{"formula": "tetragonal SnRuBa2O6", "sg": "P4/mmm", "case": "substitutional Cr on the Sn site (CrSn), 1 in 4", "xc": "r2SCAN", "remark": "doubtful", "net magnetic moment of the simulation cell (spin only) [Bohr magnetons]": 11.23}
{"formula": "tetragonal Al2ZnO4", "sg": "I41/amd", "case": "substitutional Hg on the Al site (HgAl), 1 in 8", "xc": "PBEsol", "unit-cell parameter a [Å]": 5.808, "length of lattice vector c [Å]": 8.263, "average nearest-neighbor distance at the 6-coordinate dopant site [Å]": 2.222, "per-atom volume change ΔV/V0 [%]": 4.926}
{"formula": "GaN", "case": "neutral N vacancy defect (VN), under +4.5% of biaxial strain in the (0001) plane, 36-atom cell", "xc": "PBE", "average outward movement of the atoms coordinating the defect site [Å]": -0.002, "maximum host-atom displacement Δr_max [Å]": 0.161}
{"formula": "Ba2Ni5Ge4", "sg": "C2/m", "xc": "PBEsol", "electronic density of states near the Fermi level (within about 0.4 eV) [states/eV per atom]": 0.592}
{"formula": "orthorhombic ordered Hf0.5Zr0.5Si(010)", "sg": "Pmc21", "case": "15.7 Å film", "xc": "r2SCAN", "electron work function [eV]": 3.90}
{"formula": "tetragonal ordered Sn0.5Si0.5O2", "sg": "I41/a", "xc": "PBE+D3", "remark": "doubtful: it includes the strain energy of another functional's geometry", "ΔEf [eV/atom]": -2.04}
{"formula": "LN-type SnZnO3(11-20)", "case": "10.7 Å film", "xc": "PBE", "E_surf [J/m2]": 1.19}
{"formula": "hexagonal MoN", "sg": "P63/mmc", "case": "substitutional C on the N site (CN), 1 in 16", "xc": "r2SCAN", "unit-cell parameter a [Å]": 2.854, "length of lattice vector c [Å]": 11.40, "average nearest-neighbor distance at the 6-coordinate dopant site [Å]": 2.157, "per-atom volume change ΔV/V0 [%]": 0.247}